* gallium mononitride (GaN), In–F defect pair (In$_{\mathrm{Ga}}$–F$_{\mathrm{i}}$), charge -1, Cs symmetry, local vibrational mode: the 5th highest of 7 found about its light atoms, in a phonon gap: r2SCAN meta-GGA (remark: further local modes may be missing) polar angle θ of the displacement relative to c (defect F) 90 °